CrLi₂O₄ (space group Fd3̄m, cubic) by DFT-PBEsol => net magnetization 0.0 μB/atom
CrMn₃RbO₈ (space group P3̄m1, trigonal) by r2SCAN+rVV10 => net magnetization 0.0 μB/atom
FeMoP (space group Pnma, orthorhombic) by DFT-r2SCAN => net magnetization 0.0 μB/atom
Lu2CrF8 (space group Cmmm) by r2SCAN+U => net magnetization 0.0 μB/atom
CeTeCl (space group P4/nmm) by r2SCAN+rVV10 (remark: the magnetic order is undecided) => net magnetization 0.0 μB/atom
TaCuFr₂S₄ (space group C2, monoclinic) by r2SCAN+rVV10 => net magnetization 0.0 μB/atom
CsI₄ (space group I4/mmm, tetragonal) by r2SCAN+rVV10 => net magnetization 0.0 μB/atom
CaMnSb2 (space group P4/nmm) by DFT-r2SCAN => net magnetization 0.0 μB/atom
ScCoF₆ (space group P1̄, triclinic) by r2SCAN+U => net magnetization 0.0 μB/atom
Zr3TiCu2 (space group P4mm) by DFT-r2SCAN => net magnetization 0.0 μB/atom
double perovskite RuNiLa₂O₆ by r2SCAN+U => net magnetization 0.0 μB/atom
InAgSe₂ (space group R3̄m, rhombohedral) by DFT-HSE06 => net magnetization 0.0 μB/atom
SrCaC₂O₆ (space group P2₁/m, monoclinic) by DFT-r2SCAN => net magnetization 0.0 μB/atom
cubic AlNa₃F₆ by DFT-PBE => net magnetization 0.0 μB/atom
AcBC₂N₂ (space group P2₁/m, monoclinic) by DFT-PBEsol => net magnetization 0.0 μB/atom
GaRh₂ (space group I4/mmm, tetragonal) by DFT-PBE => net magnetization 0.0 μB/atom